compound	symmetry	case	theory	remark	result
Si(100)-(2×1):H,OH (one of each per dimer, OH at the same end of every dimer in a row)	-	band of the O-H stretch of hydrogen-bonded OH bonded to Si (one mode per cell) at the reacting site before the step O-H* + O-MoO2Cl* → (O)2MoO2* + HCl (earlier: MoO2Cl2 binds at O-H and loses Cl as HCl), 1.2 nm² cell	r²SCAN+rVV10	-	harmonic frequency 3566 cm⁻¹; harmonic frequency of the deuterated isotopologue (D replacing H) 2598 cm⁻¹
amorphous SiO2 with 4.1 OH per nm²	-	band of the C-C stretch of CH3 bonded to C (the lower in wavenumber of 2 such; 2 modes per cell) at the reacting site after the step O-H* + SiMe3(NEt2) → O-SiMe2(NEt2)* + CH4, 1.5 nm² cell	PBEsol	such values missed their lab check in r2SCAN+rVV10; one small patch, and a learned potential made the glass; the product may have lower forms	harmonic vibrational frequency (intensity-weighted average) 876 cm⁻¹
amorphous InGaZnO4 slab bearing 6.9 OH per square nanometer of surface	-	band of the skeletal bend at N bonded to two C and Si (mixed with the torsion of CH3 bonded to C; skeletal bend at CH2 bonded to C and N; the lower in wavenumber of 2 such; one mode per cell) at the reacting site before the step O-H* + O-SiH2(NEt2)* → (O)2SiH2* + HNEt2 (earlier: SiH2(NEt2)2 binds at O-H and loses NEt2 as HNEt2), 1.2 nm² cell	r²SCAN+rVV10	such values missed their lab check in r2SCAN+rVV10; one small patch, and a learned potential made the glass	harmonic frequency 309 cm⁻¹; harmonic frequency of the deuterated isotopologue (D replacing H) 260 cm⁻¹
wurtzite GaN	P6_3mc, No. 186	(Vac_N + P_N) complex, charge 0, Cs symmetry, local vibrational mode: the 3rd highest of 3, in a phonon gap	RPBE at r²SCAN's lattice	its lab check passed, but had no case like this	harmonic vibrational frequency 442 cm⁻¹
rhombohedral LaAlO3	R-3c	Hf on Al's site next to interstitial H, charge +1, C1 symmetry, local vibrational mode: the 3rd highest of 4	RPBE at r²SCAN's lattice	its lab check passed, but had no case like this; may depend on the cell's size and k-points	harmonic vibrational frequency 843 cm⁻¹
amorphous HfO2 slab bearing 6.7 OH per square nanometer of surface	-	band of the antisymmetric Hf-O stretch of OH bonded to two Hf (one mode per cell) at the reacting site before the step O-H* + O-HfCl3* → (O)2HfCl2* + HCl (earlier: HfCl4 binds at O-H and loses Cl as HCl), 1.2 nm² cell	rev-vdW-DF2	such values missed their lab check in r2SCAN+rVV10; one small patch, and a learned potential made the glass	harmonic frequency 500 cm⁻¹
sphalerite (ZnS)	-	(H_i + Vac_Zn) complex, charge -1, C3v symmetry, local vibrational mode: the highest of 3, mainly a stretch of S-H	PBEsol at r²SCAN's lattice	-	harmonic vibrational frequency (64-site supercell, single k-point) 2351 cm⁻¹
bare α-Al2O3(0001)	-	band of the rock of CH3 bonded to Si (the higher in wavenumber of 2 such; 2 modes per cell) at the reacting site after the step SiMe2(NMe2)2 → SiMe2(NMe2)* + NMe2*, 1.4 nm² cell	r²SCAN+rVV10	such values missed their lab check in r2SCAN+rVV10; other bonds also changed, which the equation doesn't show; the product may have lower forms	harmonic vibrational frequency (intensity-weighted average) 866 cm⁻¹
bare iridium (111) substrate	-	band of the symmetric Co-C stretch of CH bonded to two C and Co (one mode per cell) at the reacting site after the step CoCp(CO)2 → Co(C5H5)(CO)* + CO*, 1.0 nm² cell	rev-vdW-DF2	such values missed their lab check in r2SCAN+rVV10; the product may have lower forms	harmonic frequency 426 cm⁻¹
zinc-blende AlAs	F-43m, No. 216	(Vac_As + Be_Al) complex, charge 0, C3v symmetry, local vibrational mode: the 2nd highest of 2, in a phonon gap	HSE06 at r²SCAN's lattice	its lab check passed, but had no case like this	harmonic vibrational frequency (64-site supercell, single k-point) 293 cm⁻¹
zinc-blende InP	F-43m	Sn on In's site next to interstitial H, charge 0, C3v symmetry, local vibrational mode: the highest of 4, mainly a stretch of P-H	r2SCAN	-	harmonic vibrational frequency 2216 cm⁻¹; harmonic vibrational frequency (64-site supercell, single k-point) 2195 cm⁻¹; harmonic frequency with the defect's H replaced by D 1588 cm⁻¹
(0001)-oriented β-Si3N4 with 6.0 NH2 and 6.0 NH surface species per nm²	-	band of the Si-N stretch of NH2 bonded to Si (one mode per cell) at the reacting site after the step N-H* + SiH3(NiPr2) → N-SiH3* + HNiPr2, 1.5 nm² cell	rev-vdW-DF2	such values missed their lab check in r2SCAN+rVV10; the product may have lower forms	harmonic frequency 814 cm⁻¹
bare molybdenum (110) substrate	-	gain peak (mostly the antisymmetric C-H stretch of CH3 bonded to Si) in the infrared difference spectrum (after less before, reacting groups only, field normal to the surface, 20 cm-1 line width) of the step SiHMe3 → SiMe3* + H*, 1.1 nm² cell	r²SCAN+rVV10	such values missed their lab check in r2SCAN+rVV10; the product may have lower forms	harmonic frequency 3084 cm⁻¹
MgO	Fm-3m, No. 225	(H_i + N_O) complex, charge +1, Cs but nearly C3v symmetry, local vibrational mode: the 2nd highest of 3, a bend or wag of H across its bond to N	r2SCAN	-	harmonic vibrational frequency 1177 cm⁻¹; harmonic frequency with the defect's H replaced by D 860 cm⁻¹; harmonic wavenumber (²⁶Mg in place of ²⁴Mg at a Mg 1.88 Å from the defect's H) 1175 cm-1
Ge(100)-(2×1), with one SH and one H on each dimer, and every SH on the same side of the row	-	band of the Ge-S stretch of SH bonded to Ge (3 modes per cell) at the reacting site before the step S-H* + Hf(NMe2)4 → S-Hf(NMe2)3* + HNMe2, 1.3 nm² cell	r²SCAN+rVV10	-	harmonic vibrational frequency (intensity-weighted average) 377 cm⁻¹; harmonic frequency of the deuterated isotopologue (D replacing H) 373 cm⁻¹
bare ruthenium (0001) substrate	-	band of the C-H stretch of CH bonded to two C and two Ru (one mode per cell) at the reacting site after the step RuCp2 → Ru(C5H5)* + C5H5*, 1.0 nm² cell	r²SCAN+rVV10	such values missed their lab check in r2SCAN+rVV10; the product may have lower forms	harmonic frequency 3117 cm⁻¹; ν_anh (Morse estimate) 2984 cm⁻¹; harmonic frequency of the deuterated isotopologue (D replacing H) 2299 cm⁻¹